DFT results

Q: What does r2SCAN+rVV10 give for monoclinic (P21/c) Hf0.5Zr0.5O2 with Ce on 6.25% of the cation sites (clamped to the polar phase's (001) plane at +1% biaxial strain, in its own lowest orientation, one quasi-random Hf15Zr15Ce2O64 cell)?
A: The effective coordination number of Ce is 6.7, the mean bond distance of Ce to its bonded neighbours is 2.258 Å, the effective coordination number of Hf is 6.8, the mean bond distance of Hf to its bonded neighbours is 2.138 Å, the effective coordination number of Zr is 6.8 and the mean bond distance of Zr to its bonded neighbours is 2.152 Å.

Q: What does r2SCAN+rVV10 give for Ce-doped t-ZrO<sub>2</sub> (P42/nmc, 6.25% Ce on cation sites) (epitaxially strained to the (111) plane of the polar phase at +1% biaxial strain, in its own lowest-energy orientation, single Zr<sub>30</sub>Ce<sub>2</sub>O<sub>64</sub> SQS)?
A: The effective coordination number of Ce is 7.5, the mean bond distance of Ce to its bonded neighbours is 2.296 Å, the effective coordination number of Zr is 6.5, the mean bond distance of Zr to its bonded neighbours is 2.155 Å, the effective coordination number of O is 3.3 and the mean bond distance of O to its bonded neighbours is 2.163 Å.